First-principles data

Crystal, Space group, Method, Result
Rh2AsO6, "Pnnm, orthorhombic", r2SCAN, mean Bader basin volume (Rh) 11.3 Å³; mean Bader basin volume (As) 6.2 Å³; mean Bader basin volume (O) 10.8 Å³
sodium nickel platinum oxide (Na3Ni2PtO6), "C2/m, monoclinic", r2SCAN+U, mean Bader basin volume (Na) 7.5 Å³; mean Bader basin volume (Ni) 8.8 Å³; mean Bader basin volume (Pt) 12.3 Å³; mean Bader basin volume (O) 12.3 Å³
lanthanum gallium germanide (La3Ga4Ge4), "Immm, orthorhombic", r2SCAN, mean Bader basin volume (La) 24.1 Å³; mean Bader basin volume (Ga) 20.2 Å³; mean Bader basin volume (Ge) 24.0 Å³
rubidium rhodium neptunium sulfide (Rb2Rh2NpS6), "C2/m, monoclinic", r2SCAN, mean Bader basin volume (Rb) 27.4 Å³; mean Bader basin volume (Rh) 14.2 Å³; mean Bader basin volume (Np) 18.8 Å³; mean Bader basin volume (S) 25.9 Å³